First-principles data

TaScB$_{4}$ (No. 191)
functional: r²SCAN
atomic volume: 9 Å3/atom

InNb$_{6}$As (No. 210)
functional: r2SCAN+rVV10
ΔH$_{f}$: -0.3 eV atom⁻¹

BeCo$_{2}$Fe (No. 225)
functional: r²SCAN
largest site-resolved magnetic moment: 2.74 Bohr magnetons
saturation magnetization: 1.48 T
spin polarization ratio at the Fermi energy (absolute value): 44 %
energy of the lowest non-ferromagnetic order relative to the ferromagnetic state: 120 meV per magnetic atom

TiBa$_{2}$O$_{4}$ (No. 42)
functional: r²SCAN
total magnetic moment per atom: 0.0 μ_B/atom

AlTlSe$_{3}$ (No. 9)
functional: r2SCAN+rVV10
incompressibility: 29 GPa

Al$_{2}$Cu$_{2}$SrSi (No. 65)
functional: r²SCAN
ρ(300 K): 15 μΩ cm

ordered Cu$_{2}$Hg$_{0.2}$Zn$_{0.8}$Ge$_{0.8}$Si$_{0.2}$Te$_{4}$ (No. 82)
functional: HSE
theoretical density: 5.96 g/cm3
signed distance to the hull of all other phases (positive above): 5 meV per atom

Zr$_{3}$B$_{4}$N (No. 166), (01$\bar{1}$5) face
functional: GGA-PBEsol
workfunction: 3.5 eV